Calculated properties

With DFT-r2SCAN, we obtain for the (0001) surface of NbCo3 [R-3m] (8.2 Å film) a specific surface energy of 2.28 J m-2.